DFT results

We ran LDA on r2SCAN+rVV10 geometries on an m-HfO2 (011) slab in vacuum (P21/c, 8 cation layers) (with 1 × (O replaced by NH) on each face per 37 Å² cell) (remark: not checked against measurements) and found that its γ_surf (mean of both faces, relative to the crystal and free NH3 and H2O at 0 K) is 2.24 J/m2, its excess energy over the bulk monoclinic (P21/c) polymorph and free NH3 and H2O molecules at 0 K is 651.7 meV per cation and its formation energy per NH replacing one O of the pristine slab, using NH3 and producing H2O (negative if favorable) is 0.951 eV.
When a free-standing (100) film of 7 cation layers cut from antipolar orthorhombic (Pbca) Hf0.5Zr0.5O2 (indexed on a 10.0 × 5.2 × 5.1 Å cell, Hf and Zr in alternate planes, bare) is calculated with r2SCAN on r2SCAN+rVV10 geometries (remark: not checked against measurements), the γ_surf (mean of both faces) is 2.04 J/m2, the energy difference E − E_m (m: bulk monoclinic P21/c phase) is 523.5 meV per cation, the bulk energy of the parent phase with respect to monoclinic P21/c bulk is 40.9 meV per cation and the absolute value of the vacuum-level discontinuity across the film is 0.15 eV.
When a substrate-free ZrO2 film 8 cation layers thick, cut parallel to the (100) plane of the cubic Fm-3m crystal (bare, held to its symmetry) is calculated with LDA on r2SCAN+rVV10 geometries (remark: not checked against measurements; keeps its phase only while its symmetry is held), the γ_surf (mean of both faces) is 2.51 J/m2, the energy difference E − E_m (m: bulk monoclinic P21/c phase) is 600.3 meV per cation and the absolute value of the vacuum-level discontinuity across the film is 0.00 eV.